| Crystal | Symmetry | Case | Method | Remark | Result | lab value |
|---|---|---|---|---|---|---|
| Sr4ZnS5 | I4/mmm | - | PBEsol | - | mean electron mass 0.33 m_e | - |
| cobalt zirconium hexafluoride | R-3 | - | PBEsol+SOC | - | net moment 0.37 μB/atom | - |
| InYO2 | R-3m | - | SevenNet-l3i5 (machine-learned potential) | - | bulk modulus 84 GPa | - |
| PbSi4C2Ge3 | Imm2 | - | r2SCAN | - | energy of formation 0.28 eV/atom | - |
| AlY4Ga3 | P4/mmm | - | MS2 | - | theoretical band gap 0.00 eV | - |
| CsRb5C2O6F2 | Pm | - | HISS+SOC | doubtful | hole mass (harmonic mean over directions) 5.486 m_e | - |
| indium gallium zinc oxide | R3m | ε_biax = -3% in the (0001) plane | r2SCAN | - | strain normal to the (0001) plane 2.791 % | - |
| NbSe2H | R3m | - | HSE06+D3(BJ) | - | volume 15.5 Å³/atom | - |
| HfZrSbP | R3m | - | PBEsol+SOC | - | density of states within about 0.2 eV of the Fermi level 0.126 states/eV per atom | - |
| zinc-blende magnesium telluride | - | +1% [001] uniaxial strain | TASK | - | theoretical smallest direct gap 4.667 eV | unstrained MgTe (zincblende, F-43m): band gap = 3.4 eV (direct, low temperature) |
| InAl3As4 | I4/mmm | - | PBEsol | - | volume 19.4 Å³/atom | - |
| CuAsS | Pmn21 | with the lattice vectors of NiAsS | PBEsol | - | density of states within about 0.2 eV of the Fermi level 0.372 states/eV per atom; Drude plasma energy (mean over directions) 4.113 eV; resistivity times mean free path, ρλ (mean over directions) 16.33 10⁻¹⁶ Ω m² | - |